| compound | space group | functional | result |
|---|---|---|---|
| Sr3Ga8 | Immm | r2SCAN | intensity reflection coefficient at 450 nm 52 %; intensity reflection coefficient at 550 nm 51 %; intensity reflection coefficient at 633 nm 56 %; intensity reflection coefficient at 650 nm 56 % |
| Au4 Pd7 Sc1 | P-1, #2 | r2SCAN | average QTAIM atomic volume of Sc 9.8 Å^3; average QTAIM atomic volume of Pd 16.0 Å^3; average QTAIM atomic volume of Au 17.6 Å^3 |
| Cr3 Li4 Ni3 O16 Te2 | Cm, #8 | r2SCAN+U | density of states at the Fermi level with spin-orbit coupling 0.15 per eV per atom |
| La3 O12 Sb5 | I-43m, #217 | r2SCAN | energy above the convex hull 0.0 meV per atom; atomization energy per atom 5.30 eV/atom; ρ_calc 5.77 g/cm^3; ΔHf (incl. SOC) -2.359 eV/atom |
| Mo3 Nb1 | Fm-3m, #225 | r2SCAN | bulk modulus 249 GPa |
| PbYAgF6 | P-31c | r2SCAN | energy above the convex hull 123 meV per atom; atomization energy per atom 4.68 eV/atom; ρ_calc 5.35 g/cm^3; ΔHf (incl. SOC) -2.955 eV/atom |
| Ag2 Br6 Ca1 Na2 | C2/m, #12 | r2SCAN | r2SCAN-calculated gap in the absence of spin-orbit effects 3.26 eV |
| Pt1 S1 Te2 Y4 | P2/m, #10 | r2SCAN+rVV10 | cell volume per atom 26.1 A^3/atom |